Calculated properties

With DFT-PBEsol, we obtain for ordered Sc0.25Al0.5In0.25N (R-3m, no. 166) a unit-cell edge length a of 3.054 Å, a cell parameter along the c axis of 29.99 Å, a theoretical density of 5.549 g/cm^3, an average nearest-neighbour interatomic distance of 2.124 Å, a mean bond length at the Sc site for 6-fold coordination of 2.200 Å and a mean bond length at the Al site for 6-fold coordination of 2.087 Å.
Calculations on the (110) surface of zinc-blende GaAs (F-43m) (8.0 Å film) with DFT-PBEsol yield a theoretical band gap E_g of 0.94 eV. As measured, bulk GaAs (ZnS type, F-43m) has a band gap of 1.35 eV (298 K).
Calculations on CsKMnH6 (F-43m, no. 216) with DFT-PBE yield a highest spin magnetic moment among all atomic sites of 2.823 μB.
With DFT-PBE, we obtain for an ultrathin sheet of ordered Sn0.5Ge0.5Sb2TeSe3 (remark: doubtful: it includes the strain energy of another functional's geometry) an E_form of -0.21 eV atom⁻¹.